orthorhombic Au$_2$O$_7$Se$_2$ (Pba2) by rev-vdW-DF2 -> magnetic moment 0.00 μB/atom
rhombohedral Sn$_2$ZnAs$_2$ (R$\bar{3}$m) by r2SCAN+rVV10 -> magnetic moment 0.00 μB/atom
pseudobrookite TiSc$_2$O$_5$ by r2SCAN+rVV10 -> magnetic moment 0.00 μB/atom
MgZn2Sb2 (P-3m1) by optB86b-vdW -> magnetic moment 0.00 μB/atom